Computed values

[r2SCAN+rVV10] bare Mo(110), full inhibitor layer of 1,3-dimethylimidazol-2-ylidene (bound by IMe → C5H7N2* + ½ H2), 1.54 nm² cell, 2.6 molecules per nm²: diameter of the widest opening once the most weakly held molecule is removed = 3.8 Å, fraction of the surface covered by the molecules' van der Waals spheres = 0.88, diameter of the widest opening = 1.5 Å, mean height of the molecules' top atoms above the surface = 4.5 Å
[r2SCAN+rVV10] amorphous Si3N4 film surface with NH2 and NH site densities of 4.3 and 4.3 nm⁻², respectively, full inhibitor layer of benzaldehyde (bound by benzaldehyde + H* → C7H7O*), A = 1.16 nm², θ = 4.3 molecules nm⁻² (remark: one patch of a glass that a learned potential made; the slab has a lower form; this layer may not form): diameter of the widest opening once the most weakly held molecule is removed = 2.8 Å, fraction of the surface covered by the molecules' van der Waals spheres = 0.97, diameter of the widest opening = 1.0 Å, mean height of the molecules' top atoms above the surface = 5.8 Å
[r2SCAN+rVV10] clean Ru(0001), full inhibitor layer of bis(dimethylamino)dimethylsilane (bound by SiMe2(NMe2)2 → SiC6H17N2* + ½ H2), A = 1.57 nm², θ = 1.9 molecules nm⁻²: diameter of the widest opening once the most weakly held molecule is removed = 5.4 Å, fraction of the surface covered by the molecules' van der Waals spheres = 0.93, diameter of the widest opening = 1.3 Å, mean height of the molecules' top atoms above the surface = 5.5 Å
[r2SCAN+rVV10] bare TiN(100) slab, full inhibitor layer of benzotriazole (bound by benzotriazole → C6H4N3* + ½ H2), A = 1.78 nm², θ = 5.0 molecules nm⁻² (remark: its electronic state is in doubt): diameter of the widest opening once the most weakly held molecule is removed = 1.3 Å, fraction of the surface covered by the molecules' van der Waals spheres = 1, diameter of the widest opening = 0.3 Å, mean height of the molecules' top atoms above the surface = 7.1 Å
[r2SCAN+rVV10] amorphous SiO2 with 4.1 OH/nm², full inhibitor layer of 1-hexyne (bound by BuCCH + H* → C6H11*), A = 1.45 nm², θ = 3.4 molecules nm⁻² (remark: one patch of a glass that a learned potential made; the slab has a lower form; this layer may not form): diameter of the widest opening once the most weakly held molecule is removed = 3.0 Å, fraction of the surface covered by the molecules' van der Waals spheres = 0.90, diameter of the widest opening = 2.2 Å, mean height of the molecules' top atoms above the surface = 4.6 Å
[r2SCAN+rVV10] clean W(110), full inhibitor layer of benzaldehyde (bound by benzaldehyde → C7H5O* + ½ H2), A = 1.48 nm², θ = 2.0 molecules nm⁻²: diameter of the widest opening once the most weakly held molecule is removed = 6.6 Å, fraction of the surface covered by the molecules' van der Waals spheres = 0.83, diameter of the widest opening = 1.9 Å, mean height of the molecules' top atoms above the surface = 2.9 Å
[r2SCAN+rVV10] hydroxylated hexagonal La2O3(0001), with 10.0 OH per nm², full inhibitor layer of (dimethylamino)trimethylsilane (bound by SiMe3(NMe2) + H* → SiC3H9* + C2H7N), 1.20 nm² cell, 2.5 molecules per nm² (remark: the slab has a lower form; this layer may not form): diameter of the widest opening once the most weakly held molecule is removed = 6.1 Å, fraction of the surface covered by the molecules' van der Waals spheres = 0.82, diameter of the widest opening = 1.1 Å, mean height of the molecules' top atoms above the surface = 3.6 Å
[r2SCAN+rVV10] amorphous HfO2 with 6.7 OH per nm², full inhibitor layer of 3-hexyne (bound by hexyne + H* → C6H11*), 1.19 nm² cell, 2.5 molecules per nm² (remark: one patch of a glass that a learned potential made; this layer may not form): diameter of the widest opening once the most weakly held molecule is removed = 4.6 Å, fraction of the surface covered by the molecules' van der Waals spheres = 0.83, diameter of the widest opening = 2.2 Å, mean height of the molecules' top atoms above the surface = 3.7 Å